DFT results

| crystal | symmetry | case | functional | remark | initial-state O 1s core-level binding energy shift relative to the pristine crystal for an atom 1.1 Å from the defect center [eV] | initial-state O 1s core-level binding energy shift relative to the pristine crystal for an atom 1.5 Å from the defect center [eV] | initial-state O 1s core-level binding energy shift relative to the pristine crystal for an atom 2.5 Å from the defect center [eV] | initial-state O 1s core-level binding energy shift relative to the pristine crystal for an atom 2.6 Å from the defect center [eV] | mean initial-state O 1s binding energy shift of 2 atoms at 2.8 Å from the defect centre, relative to the pristine crystal [eV] | initial-state O 1s core-level binding energy shift relative to the pristine crystal for an atom 3.0 Å from the defect center [eV] |
|---|---|---|---|---|---|---|---|---|---|---|
| monoclinic HfO2 | P21/c | tin–tantalum defect pair (SnHf–TaHf), q = +1 | r2SCAN meta-GGA | such values missed their lab check | 0.68 | 0.29 | 0.77 | 0.47 | 0.28 | 0.58 |